Calculated properties

r²SCAN ΔSCF on r²SCAN+rVV10 geometries gives a surface F atom (bonded to Al; level with the adsorbate-free surface's top heavy atom; F-Al 1.65 Å; one of 2 alike) beside reacted SiMe3Cl (split into C3H9Si (on F) and Cl (on Al)) on AlN(0001), with three F for every four top Al atoms (coverage 1.00 per nm²) (remark: its lab check passed, but had no case like this; the slab has an unscreened polarization field; the slab's own field lowers the top's lines by roughly 0.55 eV against the substrate's; other products may be lower) a BE(F 1s) relative to E_vac of the surface prior to adsorption (single-line experimental calibration) of 690.04 eV.
r²SCAN ΔSCF on r²SCAN+rVV10 geometries gives an F atom (bonded to Si, and to Ti of the surface; one of 2 alike) of intact adsorbed SiF4 on hydroxylated anatase TiO₂ (001) facet with 4.7 singly coordinated OH groups per nm² (coverage = 0.78/nm2) (remark: its lab check passed, but had no case like this; the real surface's full reconstruction is left out) a BE(F 1s) relative to E_vac of the surface prior to adsorption (single-line experimental calibration) of 691.68 eV.
HSE06 ΔSCF on r²SCAN+rVV10 geometries gives an F atom (in F5W; bonded to W, and to Si of the surface) of reacted WF6 (split into F5W (on Ge and Si) and F (on Si)) on bare Si₀.₅Ge₀.₅(100) slab with surface dimers buckled in a p(2 × 2) pattern (coverage = 0.82/nm2) (remark: its lab check passed, but had no case like this; one random arrangement of the alloy; other products may be lower; less sure, as electrons probably drifted into a level that the hole pulls down) a BE(F 1s) relative to E_vac of the surface prior to adsorption (single-line experimental calibration) of 690.90 eV.
PBEsol ΔSCF on r²SCAN+rVV10 geometries predicts that a surface F atom (bonded to Si, and to Ta of the adsorbate; level with the adsorbate-free surface's top heavy atom) beside intact adsorbed TaCl5 on β-Si₃N₄(0001) with 6.0 F and 6.0 NH per nm² (coverage = 0.67/nm2) (remark: its lab check passed, but had no case like this) has a BE(F 1s) relative to E_vac of the surface prior to adsorption (single-line experimental calibration) of 692.33 eV.
PBEsol ΔSCF on r²SCAN+rVV10 geometries predicts that an F atom (bonded to 2 Hf of the surface; F-surface Hf 2.05 to 2.19 Å) of reacted ClF3 (split into ClF (on O) and 2 × F (on Hf)) on clean m-HfO₂(001) (coverage = 0.95/nm2) (remark: its lab check passed, but had no case like this; the surface is metastable, as it has a lower form; other products may be lower) has a BE(F 1s) relative to E_vac of the surface prior to adsorption (single-line experimental calibration) of 691.16 eV.
PBEsol ΔSCF on r²SCAN+rVV10 geometries predicts that an F atom (bonded to W, and to Zr of the surface; one of 3 alike) of intact adsorbed WF6 on clean m-ZrO₂(1̄11) (coverage = 0.75/nm2) (remark: its lab check passed, but had no case like this; at best metastable, as a reacted form is lower) has a BE(F 1s) relative to E_vac of the surface prior to adsorption (single-line experimental calibration) of 690.86 eV.
RPBE ΔSCF on r²SCAN+rVV10 geometries gives an F atom (in FS; bonded to S) of reacted SF4 (split into FS (on Ti) and 3 × F (on Ti)) on bare TiN(100) (coverage 0.86 per nm²) (remark: its lab check passed, but had no case like this; other products may be lower) a BE(F 1s) relative to the Fermi edge with single-line experimental calibration of 684.60 eV.
PBEsol ΔSCF on r²SCAN+rVV10 geometries gives an F atom (bonded to C; one of 3 alike) of intact adsorbed hexafluorobutadiene on bare W(110) slab (coverage = 0.88/nm2) (remark: its lab check passed, but had no case like this; at best metastable, as a reacted form is lower) a BE(F 1s) relative to the Fermi edge with single-line experimental calibration of 685.93 eV.
HSE06 ΔSCF on r²SCAN+rVV10 geometries predicts that an F atom (in F6Mo; bonded to Mo; one of 3 alike) of reacted MoF6 (turned into F6MoO (with O from the slab, on Zn)) on hydroxylated wurtzite ZnO(10-10), with 3.0 terminal OH, 3.0 bridging OH and 3.0 H2O per nm² (coverage 0.75 per nm²) (remark: its lab check passed, but had no case like this; other products may be lower) has a BE(F 1s) relative to E_vac of the surface prior to adsorption (single-line experimental calibration) of 689.28 eV.
HSE06 ΔSCF on r²SCAN+rVV10 geometries gives an F atom (bonded to Sn of the surface) of reacted MoF6 (split into F5Mo (on O and Sn) and F (on Sn)) on clean rutile SnO₂(110) (coverage = 0.78/nm2) (remark: its lab check passed, but had no case like this; other products may be lower) a BE(F 1s) relative to E_vac of the surface prior to adsorption (single-line experimental calibration) of 689.73 eV.
HSE06 ΔSCF on r²SCAN+rVV10 geometries gives an F atom (in F6Mo; bonded to Mo, and to Ga of the surface; one of 2 alike) of reacted MoF6 (turned into F6MoO (with O from the slab, on Ga)) on GaN(0001), with OH on three in four of the top Ga atoms and H2O on the rest (coverage 0.95 per nm²) (remark: its lab check passed, but had no case like this; the slab has an unscreened polarization field; the surface is metastable, as it has a lower form; the slab's own field lowers the top's lines by roughly 0.2 eV against the substrate's; other products may be lower) a BE(F 1s) relative to E_vac of the surface prior to adsorption (single-line experimental calibration) of 689.96 eV.
PBEsol ΔSCF on HSE06 geometries predicts that an added F atom (bonded to 1 Ge at 1.76 Å; 0.2 Å into the amorphous SiO2 from the interface) at a Ge dangling bond (backed by two Si and one Ge) with added F (charge 0; 0.6 Å into the Si0.25Ge0.75 from the interface) in a stack of SiO₂ on the (001) surface of relaxed Si₀.₂₅Ge₀.₇₅ (remark: atoms' shifts narrowly missed their lab check; one small model of the interface; the alloy is an ordered stand-in) has a F 1s BE referenced to the Si₀.₂₅Ge₀.₇₅ VBM (calibrated to a single experimental peak) of 684.19 eV.
r²SCAN ΔSCF on r²SCAN+rVV10 geometries gives an F atom (bonded to Hf; accepting an H bond from O; one of 2 alike) of intact adsorbed HfF4 on a-Si₂N₂O with 1.7 NH₂/nm², 3.4 OH/nm² and 3.4 NH/nm² (coverage = 0.85/nm2) (remark: its lab check passed, but had no case like this; one small patch, and a learned potential made the glass; the surface is metastable, as it has a lower form) a BE(F 1s) relative to E_vac of the surface prior to adsorption (single-line experimental calibration) of 689.85 eV.
RPBE ΔSCF on r²SCAN+rVV10 geometries gives an F atom (bonded to 3 Pd of the surface) of reacted NF3 (split into F2N (on Pd) and F (on Pd)) on bare Pd(111) slab (coverage = 0.95/nm2) (remark: its lab check passed, but had no case like this; other products may be lower) a BE(F 1s) relative to the Fermi edge with single-line experimental calibration of 682.06 eV.
PBEsol ΔSCF on r²SCAN+rVV10 geometries predicts that an F atom (bonded to Ta; F-Ta 1.88 Å; one of 4 alike) of intact adsorbed TaF5 on Si(111), with one H on each top Si atom (coverage 0.87 per nm²) (remark: its lab check passed, but had no case like this) has a BE(F 1s) relative to E_vac of the surface prior to adsorption (single-line experimental calibration) of 690.46 eV.
LAK ΔSCF on r²SCAN geometries predicts that an added F atom (bonded to 1 Ti at 2.12 Å and 2 Zr at 2.14 to 2.25 Å; 2.1 Å into the orthorhombic Hf0.5Zr0.5O2 from the electrode's outer plane that the polarization points away from) at interstitial F (2.1 Å into the orthorhombic Hf0.5Zr0.5O2 from the electrode's outer plane that the polarization points away from) in a stack of TiN(111)/orthorhombic Hf₀.₅Zr₀.₅O₂/TiN(111) stack with 5.6 additional O atoms per nm² (remark: atoms' shifts narrowly missed their lab check; one small model of the interface; the oxide has a head-to-head domain wall; the oxide's binding energies are probably too high) has a F 1s XPS peak position in binding energy (EF = 0, calibrated to one measured peak) of 686.07 eV.
HSE06 ΔSCF predicts that an added F atom (bonded to 1 Si at 1.59 Å; 0.8 Å into the amorphous SiO2 from the Si/SiO2 interface at the channel's upper face) at a Si dangling bond (backed by two Si and one O) with added F (charge 0; 0.2 Å into the amorphous SiO2 from the Si/SiO2 interface at the channel's upper face) in a stack of HfO₂ on (001) Si with a nitrided SiO₂ IL (remark: atoms' shifts narrowly missed their lab check; one small model of the interface) has a Si-VBM-referenced F 1s binding energy Eb with single-line calibration to experiment of 685.13 eV.
r²SCAN ΔSCF on r²SCAN+rVV10 geometries predicts that an F atom (bonded to Mo; one of 6 alike) of intact adsorbed MoF6 on bare InP(110) (coverage 0.68 per nm²) (remark: its lab check passed, but had no case like this; less sure, as electrons probably drifted into a level that the hole pulls down) has a BE(F 1s) relative to E_vac of the surface prior to adsorption (single-line experimental calibration) of 689.31 eV.
PBEsol ΔSCF on r²SCAN+rVV10 geometries gives an F atom (in C5HF6O2; bonded to C; one of 6 alike) of reacted hexafluoroacetylacetone (enol) (split into C5HF6O2 (on Cu) and H (on O)) on bare, unpassivated (111) Cu₂O (coverage = 0.81/nm2) (remark: its lab check passed, but had no case like this; another termination may be more stable; the surface is metastable, as it has a lower form; includes a rearrangement of the slab; other products may be lower; less sure, as electrons probably drifted into a level that the hole pulls down) a BE(F 1s) relative to E_vac of the surface prior to adsorption (single-line experimental calibration) of 693.00 eV.
PBEsol ΔSCF on r²SCAN+rVV10 geometries predicts that an F atom (bonded to Al of the surface; accepting an H bond from O) of reacted HF (split into F (on Al) and H (on O)) on clean α-Al₂O₃(11̄02) surface (coverage = 0.82/nm2) (remark: its lab check passed, but had no case like this; other products may be lower) has a BE(F 1s) relative to E_vac of the surface prior to adsorption (single-line experimental calibration) of 689.76 eV.
r²SCAN ΔSCF on HSE06 geometries predicts that an added F atom (bonded to 1 C at 1.39 Å; 0.4 Å into the amorphous SiO2 from the interface at the Si face (0001) of 4H-SiC) at a regular C-C bond with added 2 F (charge 0; 0.4 Å into the 4H-SiC from the interface at the Si face (0001) of 4H-SiC) in a stack of 4H-SiC/SiO₂ heterostructure formed on the polar faces (model no. 4) (remark: atoms' shifts narrowly missed their lab check; one small model of the interface; a bond of the stack has broken; the named bond stays whole, and another breaks) has a F 1s BE (vs. 4H-SiC VBM, calibrated to one measured line) of 684.29 eV.
RPBE ΔSCF on r²SCAN+rVV10 geometries gives an F atom (bonded to Si; one of 2 alike) of intact adsorbed SiF2 on bare Cu(111) slab (coverage = 1.14/nm2) (remark: its lab check passed, but had no case like this) a BE(F 1s) relative to the Fermi edge with single-line experimental calibration of 685.47 eV.
PBEsol ΔSCF on r²SCAN+rVV10 geometries gives an F atom (in C5HF6O2; bonded to C, and to Y of the surface) of reacted hexafluoroacetylacetone (enol) (split into C5HF6O2 (on Y) and H (on O)) on fluorinated bixbyite Y2O3(111), with 3.1 bridging F per nm² (coverage 0.52 per nm²) (remark: its lab check passed, but had no case like this; other products may be lower) a BE(F 1s) relative to E_vac of the surface prior to adsorption (single-line experimental calibration) of 693.20 eV.
PBEsol ΔSCF on HSE06 geometries predicts that an added F atom (bonded to 2 Si at 1.78 to 1.81 Å with an angle of 157°; at the Si0.75Ge0.25/SiO2 interface at the channel's upper face) at an O vacancy with added F (charge +1; at the Si0.75Ge0.25/SiO2 interface at the channel's upper face) in a stack of HfO₂/SiO₂ gate stack on Si₀.₇₅Ge₀.₂₅(001) biaxially strained to Si (remark: atoms' shifts narrowly missed their lab check; one small model of the interface; the alloy is an ordered stand-in; a final state kept from drawing electrons into an empty level) has a F 1s BE referenced to the Si₀.₇₅Ge₀.₂₅ VBM (calibrated to a single experimental peak) of 687.94 eV.